Calculated properties

Compound & Case & Method & Remark & Result \\
\hline
Si(110), with one H on each top Si atom & band of the Si-H stretch of SiH bonded to three Si (3 modes per cell) at the reacting site before the step Si-H* + SiMe3(NMe2) → Si-SiMe3* + HNMe2, 1.3 nm² cell & r²SCAN+rVV10 & not checked against measurements; this method's intensities are noisy on Si and Ge, and weak ones by twofold or more & out-of-plane IR intensity per cell 27 km/mol \\
amorphous SiO$_2$ with 4.1 OH/nm² & band of the Si-O stretch of OH bonded to Si (mixed with the motion of the slab's own bonds; 4 modes per cell) at the reacting site before the step O-H* + SiMe2(NMe2)2 → O-SiMe(NMe2)2* + CH4, 1.5 nm² cell & r²SCAN+rVV10 & not checked against measurements; one small patch, and a learned potential made the glass & out-of-plane IR intensity per cell 270 km/mol \\
hydroxylated monoclinic HfO$_2$($\bar{1}$11) slab carrying 2.3 bridging and 2.3 terminal OH groups per square nanometer & band of the bend of OH bonded to two Hf (the 5th highest in wavenumber of 5 such; one mode per cell) at the reacting site after the step O-H* + HfI4 → O-HfI3* + HI, 1.3 nm² cell & rev-vdW-DF2 & not checked against measurements; the product may have lower forms & out-of-plane IR intensity per cell 2.2 km/mol \\
surface-hydroxylated α-Al$_2$O$_3$(0001) with bridge-bonded OH at an areal density of 15.3 nm⁻² & band of the bend of OH bonded to two Al (the 3rd highest in wavenumber of 5 such; 4 modes per cell) at the reacting site after the step O-H* + MoCl5 → O-MoCl4* + HCl, 1.4 nm² cell & GGA-PBEsol & not checked against measurements; the product may have lower forms & out-of-plane IR intensity per cell 84 km/mol \\
bare β-Si3N4(0001) & band of the C-C stretch of CH3 bonded to C (mixed with the rock of CH3 bonded to C; N-C stretch of CH3 bonded to N; the higher in wavenumber of 2 such; one mode per cell) at the reacting site after the step Hf(NEtMe)4 → Hf(NEtMe)3* + NEtMe*, 1.5 nm² cell & GGA-PBEsol & not checked against measurements; the product may have lower forms; rough, from few k-points & IR band intensity per simulation cell (sum over both field directions parallel to the surface) 10 km/mol \\
amorphous Si$_2$N$_2$O surface terminated with 1.7 NH$_2$, 3.4 OH and 3.4 NH groups per nm² & band of the Si-O stretch of OH bonded to Si (mixed with the motion of the slab's own bonds; the higher in wavenumber of 2 such; 3 modes per cell), 1.2 nm² cell & rev-vdW-DF2 & not checked against measurements; one small patch, and a learned potential made the glass & out-of-plane IR intensity per cell 140 km/mol \\
TiN(111), with a full layer of O in the places of the next N & band of the symmetric Ti-O stretch of O bonded to three Ti (mixed with the motion of the slab's own bonds; the 3rd highest in wavenumber of 3 such; 2 modes per cell), 0.9 nm² cell & r²SCAN+rVV10 & not checked against measurements; an idealized termination; less sure, as it couples to atoms that were held & out-of-plane IR intensity per cell 0.0 km/mol \\
H-passivated 4H-SiC(0001) with one H per top-layer Si atom & band of the bend of SiH bonded to three C (8 modes per cell) at the reacting site before the step Si-H* + SiMe3(NMe2) → Si-SiMe3* + HNMe2, 1.0 nm² cell & GGA-PBEsol & not checked against measurements; rough, from few k-points & IR band intensity per simulation cell (sum over both field directions parallel to the surface) 2700 km/mol \\
Si0.5Ge0.5(100)-(2×1), with one H on each dimer atom & band of the bend of GeH bonded to Ge and two Si (2 modes per cell) at the reacting site after the step Si-H* + Hf(NMe2)4 → Si-Hf(NMe2)3* + HNMe2, 1.2 nm² cell & r²SCAN+rVV10 & not checked against measurements; this method's intensities are noisy on Si and Ge, and weak ones by twofold or more; one random arrangement of the alloy; the product may have lower forms & out-of-plane IR intensity per cell 0.7 km/mol \\
(NH$_2$ + H)/AlN(10$\bar{1}$0) at full coverage (one NH$_2$ atop each surface Al, one H atop each surface N) & band of the rock of NH2 bonded to Al (3 modes per cell) at the reacting site after the step N-H* + MoO2Cl2 → N-MoO2Cl* + HCl, 0.9 nm² cell & r²SCAN+rVV10 & not checked against measurements; the product may have lower forms; less sure, as it couples to atoms that were held & out-of-plane IR intensity per cell 10 km/mol \\
Ge(110) slab with H atoms on the remaining surface sites & band of the Ge-H stretch of GeH bonded to three Ge (3 modes per cell) at the reacting site after the step H2S(g) → SH* + H* (at two bonded surface atoms (bare Ge and bare Ge)), 1.4 nm² cell & r²SCAN+rVV10 & not checked against measurements; this method's intensities are noisy on Si and Ge, and weak ones by twofold or more; the product may have lower forms & out-of-plane IR intensity per cell 39 km/mol \\
bare Mo(110) surface & band of the up-and-down vibration of H bonded to three Mo (mixed with the in-plane vibration of H bonded to three Mo; one mode per cell) at the reacting site after the step NH3 → NH2* + H* (NH3 dissociates at a bond to H), 1.1 nm² cell & r²SCAN+rVV10 & not checked against measurements; the product may have lower forms & out-of-plane IR intensity per cell 0.0 km/mol \\